Calculations on the Ga<sub>Pb</sub> defect in PbCaSr (Pnma, orthorhombic) (1 of 8 replaced) with GGA-PBEsol yield a substitution energy of 1.16 eV.
Calculations on NiNb (P4/nmm, tetragonal) with r²SCAN yield an elastic constant C33 of 302.1 GPa, an elastic constant C44 of 87.73 GPa and a Poisson's ratio (Hill average) of 0.367.
Calculations on Ru<sub>6</sub>WTi<sub>5</sub> (Immm, orthorhombic) with PET-OMat-S (machine-learned potential) yield a lowest optical phonon at the zone centre (negative if imaginary) of 112.0 cm⁻¹.
Calculations on BiInMg<sub>2</sub> (P4/mmm, tetragonal) with r²SCAN yield a lattice constant a of 4.864 Å and a lattice constant c of 4.212 Å.
Calculations on the P<sub>S</sub> defect (site 2 of 3) in GaInS<sub>3</sub> (P6<sub>1</sub>, hexagonal) (1 of 18 replaced) with HSE yield a lattice constant a of 6.800 Å, a lattice constant c of 18.27 Å, a mean distance from the doped site to its 3 nearest neighbours of 2.508 Å and a change in volume per atom of 0.543 %.
With HSE, we obtain for InPdTi(10-10) surface (P-62m, hexagonal) (11.0-Å-thick slab) a calculated band gap of 0.00 eV.
With r2SCAN+SOC, we obtain for MoW<sub>2</sub>Ge<sub>2</sub>Si<sub>4</sub>(110) surface (I4mm, tetragonal) (4.6-Å-thick slab) a work function of 4.48 eV.
Calculations on the As<sub>Se</sub> defect (next to 2 Ag, 3 Ca and 1 Y) in AgYCa<sub>2</sub>Se<sub>4</sub> (P2/m, monoclinic) (1 of 16 replaced) with r²SCAN yield a lattice constant a of 7.179 Å, a lattice constant b of 4.147 Å, a lattice constant c of 7.186 Å, a mean distance from the doped site to its 6 nearest neighbours of 2.849 Å and a change in volume per atom of -0.042 %.